Calculated properties

compound & symmetry & method & remark & result \\
\hline
hexagonal In$_3$Co$_2$Hf$_3$ & P$\bar{6}$2m, hexagonal & r2SCAN meta-GGA & - & reflectance at 450 nm 53 %; reflectance at 550 nm 57 %; reflectance at 633 nm 57 %; reflectance at 650 nm 57 % \\
LuBiO4 & C2/c & r2SCAN meta-GGA & - & stiffness coefficient c$_{46}$ 1.4 GPa \\
Fe6CoPt5 & Immm & r2SCAN meta-GGA & - & Fe–Co nearest-neighbor distance 2.55 Å; Fe–Pt nearest-neighbor distance 2.60 Å \\
orthorhombic NiBi$_2$O$_6$ & Pnnm, orthorhombic & r2SCAN+U & - & mean Ni spin magnetic moment including the spin polarization it induces 2 μB \\
Ba3In3Al & C2/m & r2SCAN meta-GGA & - & calculated VBM–CBM gap 0.00 eV \\
tetragonal Zn$_9$Cu$_2$Ba & I4$_1$/amd, tetragonal & r2SCAN meta-GGA & - & ε$_2$^inter(0.5 eV) 101; ε$_2$^inter(0.75 eV) 60; ε$_2$^inter(1 eV) 41; ε$_2$^inter(1.25 eV) 38; ε$_2$^inter(1.5 eV) 41; ε$_2$^inter(2 eV) 34 \\
orthorhombic IrCoCrW & Pmmm, orthorhombic & r2SCAN meta-GGA & - & ε$_1$ at 633 nm 8.4; imaginary dielectric function ε$_2$(633 nm) 43 \\
monoclinic Y$_4$N$_2$S$_3$ & C2/c, monoclinic & r2SCAN meta-GGA & - & calculated VBM–CBM gap 1.98 eV \\
orthorhombic GePH & Cmc2$_1$, orthorhombic & r2SCAN+rVV10 & - & effective mass of holes in the c direction 0.42 m₀; b-axis hole effective mass 1.0 m₀; a-axis hole effective mass 2.6 m₀ \\
double perovskite TiMgNd$_2$O$_6$ & - & r2SCAN meta-GGA & 4f levels left out & band-gap shift per unit pressure 14.2 meV/GPa; calculated volumetric deformation potential of the energy gap -2.36 eV; bulk modulus (K) 166 GPa \\
Rb2KSn2Cl7 & C2/m & r2SCAN+rVV10 & - & average electron effective mass 0.73 m₀ \\
monoclinic Zn$_5$Co$_6$Ti & P2/m, monoclinic & r2SCAN meta-GGA & - & net spin moment 0.00 μB/atom \\
monoclinic Ni$_4$Fe$_2$Y$_3$ & C2/m, monoclinic & r2SCAN meta-GGA & - & electron occupation of the 4d subshell per yttrium atom 2.2; occupied Y 4d band center relative to the Fermi level -2.17 eV; electron occupation of the 3d subshell per iron atom 6.7; occupied Fe 3d band center relative to the Fermi level -2.89 eV; electron occupation of the 3d subshell per nickel atom 8.8; occupied Ni 3d band center relative to the Fermi level -2.15 eV \\
SrPtIn5 & P4/mmm & r2SCAN meta-GGA & - & stiffness coefficient c$_{11}$ 111 GPa; stiffness coefficient c$_{12}$ 30.4 GPa; stiffness coefficient c$_{13}$ 36.0 GPa; stiffness coefficient c$_{33}$ 92.9 GPa; stiffness coefficient c$_{44}$ 25.4 GPa; stiffness coefficient c$_{66}$ 29.5 GPa \\
monoclinic Bi$_2$Sr$_6$NSe & P2$_1$/c, monoclinic & r2SCAN+rVV10 & - & density of electronic states at ε$_F$ 0.48 per eV per atom \\
tetragonal Ti$_2$Cu$_2$Tb$_2$Ba$_2$O$_{11}$ & P4/mmm, tetragonal & r2SCAN+U & - & net moment of the non-4f electrons 0.00 μB per formula unit \\
tetragonal MgCaCs$_2$P$_2$ & P$\bar{4}$m2, tetragonal & r2SCAN+rVV10 & - & energy spacing of the two uppermost valence bands 0.00 eV \\
tetragonal Ga$_4$PdNi$_3$La$_2$ & P$\bar{4}$m2, tetragonal & r2SCAN meta-GGA & - & average net Bader charge per La atom 1.53 e; average net Bader charge per Ni atom -0.63 e; average net Bader charge per Pd atom -0.83 e; average net Bader charge per Ga atom -0.09 e \\
Rb2PtO2 & I4/mmm & r2SCAN shifted to the HSE06 gap & - & direct absorption onset at α = 1 μm⁻¹ 2.99 eV; calculated absorption onset relative to the band gap 0.11 eV; direct absorption onset at α = 10 μm⁻¹ 4.45 eV; direct absorption coefficient at 589 nm 0.00 per μm; maximum theoretical PV efficiency for a 0.5-micrometer-thick absorber (direct absorption only) 2.4 % \\
Ba3Ag2Zn2P4 & P-3m1 & r2SCAN+rVV10 & - & lightness in the CIE L*a*b* color space 70; colour parameter a* -3; CIE b* 4; C* 5 \\
hexagonal Ru$_6$MoW & P$\bar{6}$m2, hexagonal & r2SCAN meta-GGA & - & volume-specific absorption cross-section σ$_{abs}$/V of a small sphere in H₂O (400–700 nm) 6.2 μm²/μm³; volume-specific absorption cross-section σ$_{abs}$/V of a small sphere in H₂O (700–1350 nm) 3.2 μm²/μm³ \\
hexagonal Al$_3$Zr$_5$C & P6$_3$/mcm, hexagonal & r2SCAN meta-GGA & - & rigidity modulus 68.5 GPa; Young's modulus 170 GPa; Poisson's ratio σ 0.24; density 5.41 g/cm³; bulk modulus (K) 107 GPa; A^U 0.11 \\
triclinic MnPbTlCl$_6$ & P1, triclinic & r2SCAN+U+rVV10 & - & electron occupation of the 6s subshell per thallium atom 2.0; DOS-weighted average of E − E$_{VBM}$ over occupied Tl 6s states -2.74 eV; electron occupation of the 6p subshell per thallium atom 0.8; electron occupation of the 6s subshell per lead atom 2.0; DOS-weighted average of E − E$_{VBM}$ over occupied Pb 6s states -6.32 eV; electron occupation of the 6p subshell per lead atom 1.2 \\
tetragonal Mg$_2$Sr$_3$Ba & P4mm, tetragonal & r2SCAN meta-GGA & - & average net Bader charge per Ba atom 0.73 e; average net Bader charge per Sr atom 0.85 e; average net Bader charge per Mg atom -1.64 e \\